Simulation summary

| compound | symmetry | method | result | lab value |
|---|---|---|---|---|
| CsCaP | No. 129 | r2SCAN+rVV10 | density 3.31 g/cm³; energy above competing phases -103 meV/atom; cohesive energy 3.19 eV/atom | - |
| FeCo2P6 | Pnnm | r²SCAN | density 5.17 g/cm³; energy above competing phases 30 meV/atom; cohesive energy 4.30 eV/atom | - |
| Ca$_6$PbSBr$_6$Cl$_6$ | No. 148 | r²SCAN | density 3.15 g/cm³; energy above competing phases 35 meV/atom; cohesive energy 4.01 eV/atom | - |
| BN | No. 186 | optB86b-vdW | density 2.31 g/cm³ | BN (zincblende, F-43m): density 3.45 g/cm³ (experimental, not X-ray) |
| Sr$_2$Pd$_2$SiP | No. 187 | r²SCAN | density 5.41 g/cm³; states at Fermi level 0.64 per eV per atom | - |
| RaBe$_2$N$_2$ | No. 140 | r²SCAN | density 6.34 g/cm³; energy above competing phases -89 meV/atom; cohesive energy 4.77 eV/atom | - |
| LuScW$_2$N$_6$ | No. 15 | r2SCAN+rVV10 | density 8.10 g/cm³; energy above competing phases 23 meV/atom; cohesive energy 6.64 eV/atom | - |
| BiAlTe$_3$ | No. 186 | r2SCAN+D4 | density 5.93 g/cm³; energy above competing phases 57 meV/atom | - |
| KIr$_2$Si$_2$ | No. 139 | r²SCAN | density 8.60 g/cm³; energy above competing phases 42 meV/atom; cohesive energy 5.44 eV/atom; states at Fermi level 0.40 per eV per atom | - |
| Zr$_3$Ga | No. 121 | r²SCAN | density 6.69 g/cm³; cohesive energy 5.32 eV/atom; states at Fermi level 0.941 per eV per atom | - |
| AuSbSe | No. 29 | r2SCAN+D4 | density 8.49 g/cm³; energy above competing phases 33 meV/atom | - |
| β-OsP4 | P-1 | r²SCAN | density 6.66 g/cm³; energy above competing phases -35 meV/atom; cohesive energy 4.80 eV/atom | density 6.73 g/cm³ (h (triclinic), 298 K, X-ray density) |
| Ba3W2O9 | R-3m | r²SCAN | density 7.71 g/cm³; energy above competing phases -2 meV/atom; cohesive energy 6.32 eV/atom | - |
| Pb$_2$(SO$_4$)F$_2$ | No. 15 | r²SCAN | density 6.98 g/cm³; energy above competing phases -5 meV/atom; cohesive energy 4.33 eV/atom | density 6.96 g/cm³ (grandreefite, single crystal, calculated from X-ray cell) |
| NbBO$_4$ | No. 141 | r2SCAN+rVV10 | density 5.26 g/cm³; energy above competing phases -73 meV/atom; cohesive energy 6.94 eV/atom | density 5.27 g/cm³ (zircon type, X-ray density) |
| MgPt2Ga | P4/mmm | r²SCAN | density 13.46 g/cm³; energy above competing phases 5 meV/atom; cohesive energy 4.79 eV/atom; states at Fermi level 0.20 per eV per atom | - |